Q: What does DFT (r2SCAN) give for Tl$_6$Si$_2$O$_7$ (space group P$\bar{3}$, #147)?
A: The net moment is 0.00 μB/atom.